{"formula": "hexagonal B₈Ru₆Ta₇", "sg": "P6/m", "case": "(123̄1) slab", "xc": "the study of adsorption in BEEF-vdW (on RPBE's structures)", "BEEF-vdW ensemble uncertainty in the H adsorption energy [eV]": 0.08}
{"formula": "cubic La₁₂MgNi₆", "sg": "Im3̄", "xc": "r2SCAN+rVV10", "incompressibility [GPa]": 39}
{"formula": "CaAgO2", "sg": "C2/m", "xc": "DFT (r2SCAN)", "V/N [Å³/atom]": 13.3}
{"formula": "orthorhombic B₂Gd₂GeO₈", "sg": "Pbcn", "xc": "hybrid DFT (HSE06)", "calculated direct gap E_g^dir [eV]": 6.67, "calculated electronic band gap E_g with SOC included [eV]": 6.54}